DFT results

PBEsol predicts that the (100) surface plane of TiZrO4 in Pmn21, orthorhombic (t_film = 3.9 Å) has an electron affinity of 3.4 eV.
PBEsol predicts that As substituting for Se in Pb4S2SeTe in R3m (1 in 4) (remark: doubtful: it includes the strain energy of another functional's geometry) has a substitution energy of 1.5 eV.
PBEsol predicts that Pb6S5Se in P-3m1, trigonal has a formation energy of -0.6 eV/atom.
r²SCAN gives the (100) surface plane of NiCoFe in I4mm, tetragonal (t_film = 6.1 Å) a work function of 4.3 eV.
LDA gives a two-dimensional (2D) nanosheet of In2ZnS4 in P63mc, hexagonal (2-layer-thick film) (remark: doubtful) a work function of 7.0 eV.
r²SCAN predicts that the (11-20) surface plane of Ca2N in R-3m, rhombohedral (t_film = 5.3 Å) has a surface energy of 1.0 J/m2.
PBE gives Cr2ZnO4 in I41/amd, tetragonal a largest spin moment on one atom of 2.941 μB.
B3LYP+D4 predicts that Ga4Al3As7 in R3m has a calculated widest gap near the Fermi level of 1.938 eV and a calculated gap between filled and empty levels of 1.938 eV.
r2SCAN+D3(BJ) predicts that F substituting for O (site 3 of 3) in beta-Ga2O3 in C2/m (1 in 18) has a substitution energy of 1.2 eV.
LDA predicts that the neutral V_Sn defect in SnSi2Ge3 in P3m1, trigonal (supercell of 24 atoms) has a density of states within about 0.4 eV of the Fermi level of 0.253 states/eV per atom.
PET-OMat-S (machine-learned potential) predicts that the (100) surface plane of NbTiO4 in Cmmm, orthorhombic (t_film = 9.9 Å) has a surface energy of 0.8 J/m2.
PBE+D3(BJ) gives the (110) surface plane of GaP (t_film = 7.7 Å) a calculated smallest direct gap of 1.858 eV. Experimentally, bulk GaP (F-43m) has a smallest direct gap of 2.9 eV (extrapolated to 0 K, photoconductivity).